Computed values

Q: What does scalar-relativistic MP2 give for an isolated neutral Hf–Tl atom pair (lowest-energy state found, separate α and β spatial orbitals) (remark: unlike r2SCAN's)?
A: The difference between the numbers of majority- and minority-spin electrons at 2.6 Å is 1.